We ran r2SCAN+rVV10 with PBEsol's Born charges and ε∞ on the rutile phase of TiO2 ((101) film strained 50% of the way to the lattice of MoO2, space group P1, the ideal rutile cell's axes, single domain at 0 K and fixed strain) (remark: this method missed its lab check; its symmetry isn't settled; undoped rutile TiO2 comes out much too soft) and found that its large-signal out-of-plane permittivity over ±1 MV/cm is 348, its induced OOP polarization at 1 MV/cm (dielectrically stiffer sense) is 30.50 μC/cm2 and its energy-storage density W at 1 MV/cm normal to the film in the stiffer sense is 17.48 J/cm³.
When a perovskite cell of 8 SrHfO3 units with 1 of its hafnium atoms replaced by silicon (stress-free, space group R-3, pseudocubic axes a ≤ b ≤ c, single domain at 0 K and fixed strain) is calculated with r2SCAN+rVV10 with PBEsol's Born charges and ε∞ (remark: not checked against measurements), the dielectric constant along c between fields of ±1 MV/cm is 34.2, the electric-field-induced polarisation in the c direction at 1 MV/cm is 2.94 μC/cm2 and the stored energy density ∫E dP from 0 to 1 MV/cm along c is 1.46 J/cm³.
We ran PBEsol on perovskite SrTiO3 with 1 Zn for Ti and 1 O vacancy in 8 formula units (lowest arrangement found, stress-free, space group P1, pseudocubic axes a ≤ b ≤ c, single domain at 0 K and fixed strain) (remark: the same calculation in r2SCAN+rVV10 missed its lab check; the cell is polar, so this may be a frozen ferroelectric's response; omits the quantum motion that keeps real SrTiO3 non-polar) and found that its dielectric constant along c between fields of ±1 MV/cm is 204, its P(1 MV/cm) − P(0) along c in the stiffer sense is 16.52 μC/cm2, its capacitive energy density on charging to 1 MV/cm along +c or −c, whichever is dielectrically stiffer is 6.55 J/cm³, its field-induced polarisation along c at 1 MV/cm, softer sense is 19.47 μC/cm2 and its electrostatic energy density stored under a field of 1 MV/cm applied in the softer sense of the c axis is 6.64 J/cm³.
We ran LDA on NaCl-type MgO ((111) film clamped to the lattice of TiN, space group R-3m, pseudocubic axes a ≤ b ≤ c, single domain at 0 K and fixed strain) (remark: not checked against measurements; functionals give different space groups; r2SCAN+rVV10 misses the rise in permittivity seen in real (Be,Mg)O films) and found that its large-signal out-of-plane permittivity over ±1 MV/cm is 9.50, its induced out-of-plane polarisation at a field of 1 MV/cm is 0.75 μC/cm2 and its energy-storage density W at 1 MV/cm normal to the film is 0.37 J/cm³.
We ran LDA on SrTiO3 in its perovskite form ((110) film clamped to the lattice of CaRuO3, space group Imma, pseudocubic axes a ≤ b, single domain at 0 K and fixed strain) (remark: the same calculation in r2SCAN+rVV10 missed its lab check; functionals disagree on whether it's polar; omits the quantum motion that keeps real SrTiO3 non-polar) and found that its large-signal out-of-plane permittivity over ±1 MV/cm is 201, its induced out-of-plane polarisation at a field of 1 MV/cm is 17.71 μC/cm2 and its energy-storage density W at 1 MV/cm normal to the film is 6.55 J/cm³.
We ran PBEsol on a periodic (001) heterostructure of alternating SrTiO3 and BaTiO3 perovskite layers (1 and 3 cation planes in turn, stress-free, space group Cm, pseudocubic axes a ≤ b, single domain at 0 K and fixed strain) (remark: the same calculation in r2SCAN+rVV10 missed its lab check; seems to include a switch that may be irreversible; the cell is polar, so this may be a frozen ferroelectric's response; omits the quantum motion that keeps real SrTiO3 non-polar) and found that its cross-plane relative permittivity ε_r between applied fields of ±1 MV/cm is 285, its polarization induced by 1 MV/cm (normal to the layers, in the stiffer sense) is 4.94 μC/cm², its energy density stored at 1 MV/cm (normal to the layers, in the stiffer sense) is 2.32 J/cm³, its polarization induced by 1 MV/cm (normal to the layers, in the softer sense) is 45.44 μC/cm² and its energy density stored at 1 MV/cm (normal to the layers, in the softer sense) is 3.87 J/cm³.
When a perovskite cell of 4 SrTiO3 units with 1 of its strontium atoms replaced by barium ((001) film clamped to the lattice of SrMoO3, space group Pmm2, pseudocubic axes a ≤ b, single domain at 0 K and fixed strain) is calculated with r2SCAN+rVV10 with PBEsol's Born charges and ε∞ (remark: this method missed its lab check; for one orientation of the dopants; the cell is polar, so this may be a frozen ferroelectric's response; omits the quantum motion that keeps real SrTiO3 non-polar), the large-signal out-of-plane permittivity over ±1 MV/cm is 159, the induced out-of-plane polarisation at a field of 1 MV/cm is 13.95 μC/cm2 and the energy-storage density W at 1 MV/cm normal to the film is 5.81 J/cm³.
We ran LDA on Y/Al co-doped SrTiO3 perovskite (4 Y replacing Sr and 4 Al replacing Ti per 8 f.u.) (one quasi-random cell, stress-free, space group P1, pseudocubic axes a ≤ b ≤ c, single domain at 0 K and fixed strain) (remark: the same calculation in r2SCAN+rVV10 missed its lab check; the cell is polar, so this may be a frozen ferroelectric's response; omits the quantum motion that keeps real SrTiO3 non-polar) and found that its large-signal permittivity along a over ±1 MV/cm is 41.3, its electric-field-induced polarisation at 1 MV/cm along the stiffer of the ±a directions is 3.55 μC/cm2, its ESD at 1 MV/cm along a (stiffer bias polarity) is 1.74 J/cm³, its P_ind at 1 MV/cm along the more polarizable of +a and −a is 3.57 μC/cm2 and its energy storage density (ESD) at 1 MV/cm in the softer of the ±a directions is 1.76 J/cm³.